Simulation summary

r2SCAN meta-GGA run on ordered Hf0.5Zr0.5O2 (space group P2_1/c) finished: shortest Zr nearest-neighbor distance = 2.099 Å
r2SCAN meta-GGA run on ZrSe2 (space group P2_1/c) finished: shortest Zr nearest-neighbor distance = 2.622 Å
DFT (PBEsol) run on Zr2N2O (space group C2/m) finished: shortest Zr nearest-neighbor distance = 2.063 Å